We ran SG4 on rhombohedral IrRu6 (space group #166) and found that its density of electronic states g(E) within roughly 0.2 eV on either side of the Fermi level is 1.003 states/eV per atom.